Formula & System & Method & Remark & Clamped-ion out-of-plane polarizability per unit area over ε_0 (derivative of the potential step with respect to the field) [Å] \\
\hline
CuInP2S6-type monolayer of CuBiP2S6 in its polar form & dipole-up polar phase, field D/ε0 applied out of plane, upward positive, no ionic relaxation & HSE06 on r²SCAN+rVV10 geometries & not checked against measurements & 5.18 \\
CuInP2S6-type monolayer of CuBiP2Se6 in its polar form & dipole-up polar phase, field D/ε0 applied out of plane, upward positive, no ionic relaxation & HSE06 on r²SCAN+rVV10 geometries & not checked against measurements & 5.58 \\